First-principles data

Q: What does HSE06 on r2SCAN+rVV10 geometries give for a substrate-free HfO₂ film 8 cation layers thick, cut parallel to the (001) plane of the tetragonal P42/nmc crystal (indexed on a 3.6 × 3.6 × 5.2 Å cell, with 2 H2O taken up on each face per 25 Å² cell) (remark: not checked against measurements; it may have no barrier to the lower form; sensitive to the arrangement of H; only metastable)?
A: The absolute difference in E_vac between the top and bottom surfaces is 0.00 eV and the ionisation energy minus that of the adsorbate-free film (taken from the bulk valence band edge, mean of both sides) is -1.63 eV.